Simulation summary

triclinic ordered Sr2Sn0.75Ge0.25P2 [P1], on the lattice of Ba8Sn3GeP8 / r2SCAN / theoretical lowest direct band-gap energy E_dir 0.890 eV
VCo2 [Fd-3m] / MACE-MPA-0 (machine-learned potential) / polycrystalline P-wave velocity 5.955 km s⁻¹ / polycrystalline shear wave velocity 3.287 km s⁻¹ / Debye temperature from elastic wave velocities 480.6 K
trigonal In2H2FBr3 [P3m1] / PET-MAD-S 1.6+D3(BJ) (machine-learned potential) / average volume per atom 18 Å3/atom
C10H18Br2N4S2Sn [P-1], +1.2% uniaxial strain along [010] / optB88-vdW (remark: doubtful: the cells may differ in a second way, such as a distortion that only some of them made, so their differences needn't come from the stated change) / theoretical lowest direct band-gap energy E_dir 3.552 eV
hexagonal VW3Se6Te2 [P-6m2] / r2SCAN+D3(BJ)+SOC / largest local magnetic moment (spin contribution) 1.036 μ_B / maximum absolute site-resolved orbital moment m_orb 0.015 μ_B
rhombohedral InGaMgO4 [R3m] / PBEsol / theoretical lowest direct band-gap energy E_dir 2.197 eV
monoclinic C6ClI2N3O6 [C2] / HSE06+D3(BJ) (remark: doubtful) / average electron effective mass 4.87 mₑ
tetragonal RuCo6Ni [P4/mmm] / PBEsol / electronic DOS in a window of about ±0.2 eV centered on the Fermi energy 1.373 states/eV per atom / electron spin polarization in an energy window around EF -23.67 % / shear modulus (VRH average) 136.1 GPa / Hill-averaged Young's modulus 344.5 GPa / single-crystal elastic constant C11 364.0 GPa / single-crystal elastic constant C12 186.6 GPa
trigonal RhAg2Cu3 [P3m1] / MACE-MPA-0 (machine-learned potential) / incompressibility 119 GPa
orthorhombic TiVO4 [Pmmm] / r2SCAN / theoretical bandgap energy 0.0 eV
orthorhombic Ba2Ni3O5 [Immm], on the lattice of Ba2Cu3O5 / PBEsol / theoretical bandgap energy 0.0 eV
trigonal Ge3Sn8C [P3m1], +1.5% biaxial strain in the (0001) plane / rMS-RPBEl / electronic DOS in a window of about ±0.4 eV centered on the Fermi energy 0.166 states/eV per atom
TaPt3 [Fm-3m] / MACE-MPA-0 (machine-learned potential) / formation energy -0.5 eV/atom
trigonal PbGeSO6 [P312] / RPA@r2SCAN / formation energy -1.3 eV/atom
monoclinic ordered Ta0.5Nb0.5N [Cm] / PET-OMAD-S (machine-learned potential) / average volume per atom 13 Å3/atom
rhombohedral NiMoF6 [R-3] / PBEsol / single-crystal elastic constant C44 43.28 GPa / largest local magnetic moment (spin contribution) 1.514 μ_B / Voigt-Reuss-Hill Poisson ratio ν_VRH 0.170 / polycrystalline P-wave velocity 3.936 km s⁻¹ / polycrystalline shear wave velocity 2.482 km s⁻¹ / Debye temperature from elastic wave velocities 348.6 K
monoclinic PbSn4HgSe6 [P2/m] / PET-OMat-S (machine-learned potential) / average volume per atom 28 Å3/atom
trigonal MgHg5SeTe5 [P3m1], -0.75% uniaxial strain along [1-100] / PBEsol / average volume per atom 33 Å3/atom
orthorhombic Sn2CuO3 [Pmmn] / mTASK / electronic DOS in a window of about ±0.4 eV centered on the Fermi energy 0.342 states/eV per atom
trigonal Mg3Hg3Se5Te [P3m1] / MACE-MPA-0 (machine-learned potential) (remark: without LO-TO splitting) / top zone-centre optical mode 275 cm-1
ZnHgS2 [P21/m], on the lattice of CdHgS2 / HSE06 / theoretical bandgap energy 1.9 eV
orthorhombic V3Cr3Ge2 [Pmm2] / LDA / electronic DOS in a window of about ±0.2 eV centered on the Fermi energy 0.485 states/eV per atom
hexagonal Co2In [P6_3/mmc] / r2SCAN / magnetization M 1.1 μB/atom
cubic Rb2MnFeC6N6 [Fm-3m] / LDA / largest local magnetic moment (spin contribution) 4.724 μ_B